Computed values

PBEsol on r²SCAN geometries gives the recoil ejection of Cl from the surface of HCl-modified H-Si(110) (originally one H on each top Si, 1.6 HCl/nm² added) (topmost Cl, bonded to 1 surface Si atom, initial velocity along the outward normal, 1.25 nm² supercell, T = 0 K) (remark: the same calculation in r2SCAN missed its lab check on differences between elements' cohesive energies) an energy required to fully detach neutral Cl without re-optimisation of any atomic positions of 4.75 eV.

PBEsol predicts that the band of the symmetric Ge-H stretch of GeH3 bonded to Ge (2 modes per cell) at the reacting site after the step Ge2H6(g) → GeH3* + GeH3* (at the two atoms of one dimer (bare Ge and bare Ge)) on Ge(001)-(2×1) surface terminated with hydrogen except at the reaction site (2.6 nm² supercell) (remark: the product may have lower forms) has a bond length averaged over the stretching bonds of 1.537 Å.

PBE0-D3(BJ) on r²SCAN+rVV10 geometries gives the reaction Si-O + NH3 → Si-NH2 + H-O of one molecule with one Si-O bond in a-La2Si2O7 (reaction at Si in 4-fold O coordination, cleaving a representative 1.71 Å bond to O that is linked to 2 Si and 1 La at 88° and 127° to the cleaved bond) (remark: barely checked against measurements; a learned potential made the glass; other bonds change too; probably about 0.2 eV too low, to judge by coupled cluster on molecules; the search is unsure in glasses with a metal; the highest of 2 saddles; includes the molecule's move from another atom, where it may react more easily; a higher saddle may lie on the way) a reaction barrier measured from the molecule's most stable state beside the bond of 1.59 eV.

r²SCAN on r²SCAN+rVV10 geometries predicts that a surface O atom (bonded to O and 3 Hf; 2.2 Å below the adsorbate-free surface's top heavy atom) beside reacted F2 (split into 2 × F (on Hf)) on OH-terminated m-HfO2(001) (7.6 bridging OH nm⁻²) (0.95 nm⁻² coverage) (remark: other products may be lower; less sure, as electrons probably drifted into a level that the hole pulls down) has a Bader charge of O with the core hole (hole charge included) of -0.40 e.

HSE06 predicts that nitrogen substituting for oxygen near the interface of amorphous Al2O3 on amorphous InGa3Zn2O8 (z = 1.8 Å into a-Al2O3 (z = 0 at interface 1), bonding neighbors: 2 Al, 1 Ga) (remark: one site in one model; includes a wider rearrangement of the stack; this method missed its lab check; includes rebonding) has a Franck–Condon (vertical) transition level from charge +1 to +2, above Ev of a-InGa3Zn2O8 of 0.12 eV, a lattice relaxation energy following the vertical +1 → +2 transition of 1.71 eV and a ΔQ = (Σ mi ΔR_i²)^½ between charge states +2 and +1 of 5.9 amu^½ Å.

LC-ωPBE-D3(BJ)/SMD//B3LYP-D4 predicts that the wet-etch step in which OH⁻ cleaves the Si-O bond of SiH2(GeH3)-OH, a cluster representing SiGe, in aqueous solution (plus 3 explicit H2O, etchant conc. 1 M, proceeding associatively) (remark: this method missed its lab check) has a Gibbs free energy of association of the separated reactants into the reactant complex at 25 °C of -8.5 kJ/mol, a ΔG of TS1 for Si-O bond formation at 25 °C with respect to the separate reactants of 50.6 kJ/mol, a Gibbs energy of the addition intermediate at 25 °C measured from the isolated reactants of 20.0 kJ/mol, a G_rel of transition state 2 (H transfer and Si–O bond rupture, 25 °C, zero at the isolated reactants) of 44.4 kJ/mol and a free energy of the product complex with respect to the isolated reactants at 25 °C of -9.3 kJ/mol.

r2SCAN gives Hg-doped InAs (F-43m, 5.6×10²⁰ cm⁻³, 3.12% of In sites substituted) (periodic doping with neutral atoms, cell held at the pristine r2SCAN+rVV10 size and shape) (remark: not checked against measurements) an average linear lattice strain if the cell were allowed to relax of -0.016 %, a lattice strain Δa/a0 normalised by the number of dopant atoms per unit volume of -0.29 Å³ and a calculated Eg(strained) − Eg(unstrained) for the dopant-induced lattice strain alone of 0.003 eV.

LAK on r²SCAN geometries gives an O atom (bonded to 3 In and 1 Zn; 3.62 Å from the defect) at an O vacancy (charge 0; the missing O was bonded to 3 In and 1 Zn; nearest metals In at 1.8 Å, In at 2.0 Å, Zn at 2.5 Å, In at 2.7 Å and In at 3.5 Å) in amorphous InZnO_x (In/Zn = 1/3) (remark: such values missed their lab check; a learned potential made the glass; it may ionize in a larger cell) a ¹⁷O NMR quadrupolar coupling parameter C_Q of -1.65 MHz.

BEEF-vdW + harmonic transition-state theory on rescaled rev-vdW-DF2 geometries and vibrations gives diffusion of subsurface F toward the Al-terminated Al3Ti(110) surface (5.7 F/nm² adlayer (4 per cell), initial state: weakest-bound atom at its most stable site up to 2.15 Å deep, final state: at its most stable surface site, others adsorbed throughout) (remark: not checked against measurements; a lower route may have been missed) a rate constant at 200 °C expressed as log₁₀(k/s⁻¹) of 0.1, a rate constant at 300 °C expressed as log₁₀(k/s⁻¹) of 2.3 and a rate constant at 400 °C expressed as log₁₀(k/s⁻¹) of 3.8.

rev-vdW-DF2 predicts that decomposition of adsorbed Ru(C2H5)F4 to adsorbed RuF4 and adsorbed C2H5 on Al/Ru-terminated RuAl(110) (remark: this method puts whole depositions too far uphill) has an energy of reaction with all species adsorbed separately of -0.41 eV.

LAK with a full core hole on r²SCAN geometries gives an O atom (neighbours Ga at 1.85 Å (which has 4 O), Zn at 2.01 Å (3 O), Zn at 2.07 Å (5 O), Ga at 2.13 Å (5 O); 2.76 Å from the defect) at an O vacancy (charge 0; the missing O was bonded to 1 Ga and 3 Zn; nearest metals Zn at 1.7 Å, Zn at 1.7 Å, Zn at 1.9 Å, Ga at 2.1 Å and Ga at 3.3 Å) in amorphous oxide with a metal composition of In:Ga:Zn = 1:3:6 (broadened by 1 eV, energy scale aligned to the experimental peak of ZnO) (remark: not checked against measurements; a learned potential made the glass) an O K-edge XAS peak cross-section (1st of 3 peaks) of 0.92 Mb, a σ_abs at O K-edge peak 2 of 3 of 0.90 Mb and a σ_peak (O K-edge XAS, peak 3 of 3) of 0.36 Mb.

HSE06 gives an O atom (bonded to 1 Al at 1.76 Å and 2 Zr at 2.00 to 2.39 Å; 2.1 Å from the defect's centre; 0.4 Å into the amorphous ZrO2 from the interface) at an O vacancy (charge +1; spin moment 1 μB; 0.5 Å into the amorphous Al2O3 from the interface) in a stack of ZrO2 on Al2O3 (both amorphous) (remark: one small model of the interface) an oxygen partial atomic charge (IAO scheme, ground state) of -0.82 e.

DD-PBE0 on HSE06 geometries predicts that a pair made of a phosphorus dopant on a silicon site and an aluminum dopant on a silicon site (PSi–AlSi) in zircon-type ZrSiO4 (charge +1, spin 1/2, about Cs symmetry, nucleus: Zr with 8 O at 2.12 to 2.34 Å, 2.34 Å from the atom with the most spin) (remark: the isotropic part is numerically unsure by about 3 MHz; the isotropic part lacks core polarization) has a ⁹¹Zr Fermi contact term A_iso of 6.52 MHz.

r²SCAN-D4/SMD//B3LYP-D4 predicts that the combined attack of H3PO4(aq) and H3O⁺(aq) that cleaves the Si–N bond in silicon nitride modeled as the cluster Si(NHSiH3)(NH2)2-NH2 (3 extra explicit H2O, [preassociated etchant] = 1 M, associative alternative to the lowest-energy path found) (remark: this method missed its lab check; ωB97M-V's Si-N barriers are far below those from measured etch rates) has a Gibbs free energy barrier at 25 °C (largest rise from the reactants or any preceding minimum) of 40.2 kJ/mol.

rev-vdW-DF2 predicts that the band of the W-O stretch of OH bonded to Ga and W (one mode per cell) at the reacting site after the step O-WF5* + H2O → O-WF4(OH)* + HF (earlier: WF6 binds at O-H and loses F as HF) on amorphous InGaZnO4 surface with 6.9 OH groups per nm² (1.2 nm² supercell) (remark: such values missed their lab check in r2SCAN+rVV10; one small patch, and a learned potential made the glass; the product may have lower forms) has a harm. freq. of 399 1/cm.

HSE06 gives a pair made of a magnesium dopant on a silicon site and an arsenic dopant on a silicon site (MgSi–AsSi) in 4H-SiC (4H polytype, charge 0, spin 1/2, on the quasi-cubic site of Si and the quasi-cubic site of Si, about C1 symmetry, nucleus: Si with 4 C at 1.85 to 1.89 Å, 1.85 Å from the atom with the most spin, the higher in isotropic coupling's size of 2 such) (remark: the isotropic part lacks core polarization) an A_iso(²⁹Si) of 30.3 MHz and an anisotropic ²⁹Si hyperfine constant b (A∥ = a + 2b) of 0.55 MHz.

HISS predicts that the Si-site vacancy in the interface region of SiO2 on a 4H-SiC(1-100) substrate (depth 0.2 Å on the 4H-SiC side of interface 2, 3C+1O coordination) (remark: one site in one model; the defect moves or rebonds away from this site; a broken-symmetry spin state; the same calculation in HSE06 missed its lab check) has an effective correlation energy U_eff at charge state 0 of -0.09 eV and an effective correlation energy U_eff at charge state -1 of 0.61 eV.

TASK predicts that silicon interstitial close to the SiO2/Si3N4 interface (2.3 Å past interface 1 into the amorphous Si3N4, for q = +2 bound to 2 N, for q = -2 bound to 1 N + 3 Si) (remark: one site in one model; its rebonding leaves an atom further out short of a bond; not converged with the cell's size; the same calculation in HSE06 missed its lab check) has an effective correlation energy U_eff at charge state +1 of 1.80 eV.

r2SCAN predicts that cubic strontium fluoride SrF2 (Fm-3m, cubic) (fluorite structure, uniaxial tension along [100], all other stress components relaxed) (remark: past the first instability in r2SCAN) has a true tensile stress at 47.5% strain of 34.9 GPa, a true tensile stress at 50% strain of 35.0 GPa, a true tensile stress at 52.5% strain of 34.9 GPa, a true tensile stress at 55% strain of 34.7 GPa, a true tensile stress at 57.5% strain of 34.4 GPa and a true tensile stress at 60% strain of 34.0 GPa.

PBEsol ΔSCF on r²SCAN+rVV10 geometries predicts that a Si atom (bonded to H and 3 N) of intact adsorbed SiH(NMe2)3 on clean GaAs(110) slab (0.74 nm⁻² coverage) (remark: its lab check passed, but had no case like this) has a Si 2p3/2 core ionization energy (relative to the vacuum level of the surface with no adsorbate, calibrated using one experimental peak) of 106.62 eV.

HSE06 predicts that a missing Ge atom close to the GeO2/Ge(001) heterointerface (8.4 Å on the Ge side of interface 2, site bonded to 4 Ge atoms) (remark: one site in one model; one charge is only metastable; not converged with the cell's size; this method missed its lab check) has a defect level (-3/-4) above EV of a-GeO2 of 4.11 eV and a (-3/-4) charge transition level below the CBM of amorphous GeO2 of 1.08 eV.

HSE06 gives a bromine dopant on a selenium site (BrSe) in rock-salt PbSe (Fm-3m, cubic) (remark: a further charge may be stable; this method missed its lab check) a q_max (stable charge states) of 1 e and a lowest stable defect charge state of 0.00 e.

r²SCAN ΔSCF on r²SCAN+rVV10 geometries predicts that a surface N atom (bonded to 5 Ti, and to B of the adsorbate; level with the adsorbate-free surface's top heavy atom) beside intact adsorbed BH3 on clean TiN(100) slab (0.86 nm⁻² coverage) (remark: its lab check passed, but had no case like this) has a N 1s BE (vs. EF, one-point calibration to experiment) of 397.48 eV, a N 1s BE shift from the substrate signal of 0.26 eV, a N 1s CLS in the initial-state approximation, relative to the substrate peak of 0.03 eV and a final-state component of the N 1s CLS (referenced to the substrate line) of 0.23 eV.

harmonic transition-state theory on RPBE//rev-vdW-DF2 predicts that the reaction Ir(MeCp)(chd)* → Ir(cyclo[CH2CHCHCHCHCH])(MeCp)* + H* on Ir(211) precovered with 1.6 (MeCp) per nm² (1.82 nm² cell, chd: 1,3-cyclohexadiene) (remark: may be too fast, as any rise to the separated fragments isn't counted) has a log10 of the probability of reaction per impinging gas molecule at 300 °C, provided the layer does not block it of -27.2.

HSE06 on r²SCAN+rVV10 geometries gives a GaS multilayer of 4 layers with stacking sequence AbbA, BccB, CbbC, BaaB (stacking listed bottom to top, anions in uppercase) (remark: not checked against measurements) a wavefunction weight on layer 1 from the bottom at the conduction band edge Ec of 10 %, a wavefunction weight on layer 2 from the bottom at the conduction band edge Ec of 42 %, a wavefunction weight on layer 3 from the bottom at the conduction band edge Ec of 40 % and a wavefunction weight on layer 4 from the bottom at the conduction band edge Ec of 8 %.

r2SCAN predicts that a pair made of a molybdenum dopant on a tungsten site and a carbon dopant on a sulfur site (MoW–CS) in tungstenite (WS2) (P63/mmc, hexagonal) (2H phase, at the experimental lattice parameters, q = 0) has a Q_S (Bader, single atom at r = 2.3 Å from the defect centre) of -0.62 e, an average Bader charge of 2 W atoms 2.4 Å from the defect center of 1.46 e, an average Bader charge of 2 S atoms 2.6 Å from the defect center of -0.67 e, an average Bader charge of 2 S atoms 3.2 Å from the defect center of -0.68 e, an average Bader charge of 2 W atoms 3.3 Å from the defect center of 1.38 e and a Q_S (Bader, single atom at r = 3.4 Å from the defect centre) of -0.69 e.

r²SCAN+rVV10 gives AlN (wurtzite), O content 6.25% of anion sites, compensating cation vacancies 2.08% of cation sites ((0001) film at +1% biaxial strain, Al47N45O3 cell, lowest unconstrained path found for polarization reversal in 48 formula units) a cell volume per cation at the saddle point of 21.24 Å³, a c/a ratio at the transition state of 1.592 and a calculated energy gap (at the transition state) of 4.07 eV.

r2SCAN predicts that an O atom (bonded to 2 Ga and 2 Zn; 2.86 Å from the defect) at an O vacancy holding one H (charge -1; as H on metal; the missing O was bonded to 2 Ga and 1 Zn; nearest metals Ga at 1.6 Å, Zn at 2.0 Å, Ga at 2.9 Å, Zn at 3.0 Å and Zn at 3.3 Å) in amorphous GaZnO_x (Ga/Zn = 1/5) (remark: not checked against measurements; a learned potential made the glass; metals trap two of the electrons, and in HSE06 such forms are almost never as stable as charge +1; without the cell's charged background, about 0.2 eV higher per unit of positive charge; with the core hole its sign may differ) has an O 1s XPS binding energy shift (initial-state approximation) referenced to the mean of all O sites in the defect-free film of 0.48 eV and an initial-state O 1s core-level shift (CLS) from the same atom's binding energy in the pristine structure of 0.01 eV.

RPBE//rev-vdW-DF2 gives the reaction Sc(N(CH3)2)3(g) + SiHCl3(g) → ScSi(s) + 14/5 CH3NCH2(g) + 1/5 HCN(g) + 1/2 H2(g) + 1/5 CH4(g) + 3 HCl(g) (remark: this method missed its lab check, putting depositions too far uphill) an electronic energy change of the reaction, ΔE of 4.53 eV, a reaction free energy at 200 °C with each gas at 1 bar of 0.94 eV, a reaction free energy at 300 °C with each gas at 1 bar of 0.29 eV and a reaction free energy at 400 °C with each gas at 1 bar of -0.35 eV.

HSE06 gives one added water molecule (whole or as two hydroxyls) in amorphous Ga-Zn oxide (Ga:Zn = 5:1) (mean over sites beside voids) (remark: a learned potential made the glass; not checked against measurements, and a related check on crystals missed) an energy of two hydroxyls relative to the intact molecule of -0.01 eV.

RPBE//rev-vdW-DF2 predicts that the Ru(acac)2(CO)2* → Ru(CH3C(O)CHC(CH2)O)(acac)(CO)2* + H* step on Ru(10-15) with 5.9 CO per 100 Å² preadsorbed (1.69 nm² cell, acac: acetylacetonate) (remark: any barrier to entering the layer is left out) has an ETS − E(gas-phase reactant) of 3.34 eV.

LC-ωPBE-D3(BJ)/SMD//B3LYP-D4 gives the aqueous-phase oxidation of Ga(OH)2(H2O)-PH2 (a model cluster for GaP) with H2O2 at the Ga-P bond (no further explicit waters, etchant at 1 mol/L, an alternative to the lowest path found, multistep oxidation) (remark: this method missed its lab check; the metal has fewer neighbors than in many solids, so may react far more easily than its film; the metal may hold too few waters; ωB97M-V's barriers on metals are below measured ones) a Gibbs free energy barrier at 25 °C (largest rise from the reactants or any preceding minimum) of 117.0 kJ/mol.